Simulation summary

SnSi3 [Pmn21]
functional: PET-OMAD-S (machine-learned potential)
average κ_L at 300 K: 26.44 W/m-K
mean κ_lat of the monoisotopic crystal at T = 300 K: 28.54 W/m-K

Y2LuAlO [P4/mmm], at p = 10 GPa
functional: DFT (PBEsol)
density of states N(E) averaged over approximately E_F ± 0.2 eV: 0.492 states/eV per atom

BaAl2Sn2 [I4/mmm]
functional: DFT (PBEsol)
lowest zone-center optical phonon frequency (negative if imaginary): 52.37 cm^-1
ρ_ph(300 K) in the ab plane: 38.03 uOhm cm
phonon-limited resistivity along the c axis at 300 K: 37.92 uOhm cm
λ_ep: 0.697
electron mean free path at 300 K: 5.986 nm

Mg2BeHgZn2Te6 [C2], +6.75% [100]/[010] shear strain
functional: hybrid DFT (HSE06)
computed band-gap energy: 1.84 eV

Ti3Cu [Fm-3m]
functional: PBEsol+DMFT
largest screened d-shell local moment in the paramagnetic phase: 0.866 μ_B
largest instantaneous d-shell magnetic moment: 1.860 μ_B
quasiparticle mass enhancement: 1.554

Cd3SnS3Se [R3m]
functional: DFT (PBEsol)
lowest zone-center optical phonon frequency (negative if imaginary): 52.74 cm^-1

Ga2At3 [I41/amd], (110) biaxial strain, ε = -0.75%
functional: hybrid DFT (HSE06)
computed band-gap energy: 0.00 eV

RbCN [Pmmn]
functional: DFT (PBEsol)
lowest zone-center optical phonon frequency (negative if imaginary): 38.24 cm^-1
one-third of the trace of the high-frequency dielectric tensor: 2.116
long-wavelength index of refraction (isotropic average): 1.455

SiC [P-6m2]
functional: DFT (r2SCAN)
density of states N(E) averaged over approximately E_F ± 0.2 eV: 0.261 states/eV per atom
⟨v_F⟩: 11.45 10⁵ m/s
relative energy vs. the P63mc polymorph: 1481 meV/atom

LaCuSi2 [R-3m]
functional: PET-OMAD-S (machine-learned potential)
formation enthalpy: -0.55 eV atom⁻¹

FrLuO2 [P63/mmc]
functional: DFT (r2SCAN)
V/N: 18.5 Å^3/atom

Na3Sr3Zn3BiAs2 [Imm2]
functional: DFT (r2SCAN)
mass density: 4.629 g/cc
mean NN distance: 3.130 Å
a: 5.309 Å
b: 15.96 Å
lattice parameter c: 7.508 Å
average nearest-neighbor distance around Bi (CN = 8): 3.374 Å

VFeSb [P63/mmc], uniaxial [1-100] strain of +1.5%
functional: HISS
density of states N(E) averaged over approximately E_F ± 0.2 eV: 0.354 states/eV per atom

Sr2ZnO2I2 [C2/m]
functional: r2SCAN+D3(BJ)-ATM
static ε_r: 10.8

Cs2Mg2SbBi [P4mm]
functional: vdW-DF
formation enthalpy: -0.69 eV atom⁻¹

CaRu2Ge2 [I4/mmm]
functional: optB88-vdW
V/N: 18.7 Å^3/atom

ZrTiTe4 [C2/m], at p = 3 GPa
functional: DFT-LDA
lowest zone-center optical phonon frequency (negative if imaginary): 80.36 cm^-1

Ga2Al2N3As [P3m1], at p = 10 GPa
functional: DFT (PBEsol)
density of states N(E) averaged over approximately E_F ± 0.2 eV: 0.211 states/eV per atom

MgY2F8 [C2/m], +1.5% uniaxial strain along [010]
functional: DFT (r2SCAN)
elastic strain energy: 1.707 meV/atom
stress along the uniaxial loading direction (positive for tension): 2.813 GPa

Bi6WO12 [R-3], +1.5% [1-100]/[11-20] shear strain
functional: r2SCAN+D3(BJ)
computed band-gap energy: 2.69 eV

Sn2Ge3 [R3m]
functional: r2SCAN-L
density of states N(E) averaged over approximately E_F ± 0.2 eV: 0.037 states/eV per atom

K2H2Se [C2/c]
functional: DFT (PBEsol)
remark: doubtful: two programs disagree under PBEsol
conduction-band effective mass: 0.80 m₀

HfPt2S4Se2 [P-3m1]
functional: rev-vdW-DF2
conduction-band effective mass: 0.58 m₀

Cd4SiGeO8 [F-43m], in the Zn4SiGeO8 lattice
functional: DFT (PBEsol)
remark: without LO-TO splitting
highest-frequency Γ mode without LO–TO splitting: 1002 cm^-1

Al4Se3S3 [Cm], uniaxial [001] strain of +0.5%
functional: rVV10
remark: without LO-TO splitting
highest-frequency Γ mode without LO–TO splitting: 481 cm^-1

TeSe3O8 [Ama2]
functional: rVV10
remark: doubtful
hole effective mass (harmonic mean over directions): 1.572 m₀

Cs2MoOF5 [I4mm]
functional: DFT (r2SCAN)
conduction-band effective mass: 5.57 m₀

InB4P4Sb [I-4], in the GaB4P4Sb lattice
functional: HISS
computed band-gap energy: 1.97 eV

GaAsS3Se [P1]
functional: DFT-LDA
computed band-gap energy: 1.33 eV

Cs4AuAgAs2 [C2/m]
functional: DFT (PBEsol)
lowest zone-center optical phonon frequency (negative if imaginary): 36.33 cm^-1

CoPt2 [Immm]
functional: hybrid DFT (HSE06)
lowest zone-center optical phonon frequency (negative if imaginary): 92.62 cm^-1

Ag3CuNi2Sn2 [Amm2]
functional: DFT (r2SCAN)
density of states N(E) averaged over approximately E_F ± 0.2 eV: 0.445 states/eV per atom